Ir$_2$NaSi$_2$ (I4/mmm) / r2SCAN meta-GGA / heat of formation: -0.67 eV atom⁻¹
ZrO$_2$ (Pnma) / DFT (PBE) / heat of formation: -3.40 eV atom⁻¹; vs experiment: ZrO2 (α, P21/c): formation enthalpy = -1097.5 kJ/mol (298 K)
Al$_2$Pt$_2$Lu (I4/mmm) / r2SCAN meta-GGA / heat of formation: -1.17 eV atom⁻¹
BaI$_4$ (Cm) / r2SCAN+rVV10 / heat of formation: -1.22 eV atom⁻¹